DFT results

| compound | system | method | remark | isotropic part of the ²⁹Si hyperfine tensor [MHz] | ²⁹Si dipolar hyperfine coupling T (A∥ = a_iso + 2T) [MHz] |
|---|---|---|---|---|---|
| Si-I | Tc_i, charge 0, spin 1/2, about D2d symmetry, nucleus: Si with 4 Si at 2.33 to 2.36 Å, 4.78 Å from the atom with the most spin, mean of 4 alike | PBEsol on HSE06 geometries | not a gapped ground state in this method; sensitive to the k-mesh; the isotropic part lacks core polarization | 3.92 | 0.09 |